Calculated properties

DFT-HSE06 gives orthorhombic CoO(OH) in P212121 a calculated electronic band gap of 3.37 eV. DFT-HSE06 gives monoclinic GeSiO4 in C2 a volume of 18.3 Å3/atom.